With HSE06 on r2SCAN geometries, we obtain for an O atom (bonded to 3 In and 1 Ga at 1.90 to 2.46 Å) in amorphous InGaZnO4 generated with a cooling rate of 270 K/ps (defect-free, melt-quenched sample 6) (remark: such values missed their lab check; a learned potential made the glass) an electric quadrupole coupling constant C_Q of the O-17 nucleus of 2.32 MHz.